First-principles data

crystal; space group; case; method; result
Sn₂GeTe₆; -; nanosheet; r2SCAN meta-GGA; "mean nearest-neighbour (NN) spacing 2.884 angstrom; distance between the outermost atomic planes 3.564 angstrom; length of lattice vector a 4.007 angstrom; b lattice parameter 21.03 angstrom; Te–neighbour distance averaged over the 3 closest atoms 2.907 angstrom"
MnFeB₈; P2/m; -; DFT (PBE); shortest nearest-neighbor distance 1.706 angstrom
TiGe2O6; C2; (001) surface, 5.9 Å film; revTPSS; calculated minimum direct band gap 3.063 eV
HfTiN; Pmn21; (100) surface, 4.7 Å film; DFT (PBE); N(E) within ~0.2 eV of EF 1.017 states/eV per atom